With r2SCAN+rVV10, we obtain for an interstitial H defect in the near-interface region of an amorphous HfO₂/monolayer WS₂ stack (5.6 Å from interface 2 in a-HfO₂, bonded to 1 O for q = +1 and to 3 Hf for q = -1) (remark: one site in one model; shallow levels aren't counted; its depth differs with its charge) an equilibrium defect charge for any Fermi-level position within the band gap of monolayer WS₂ of 1 e.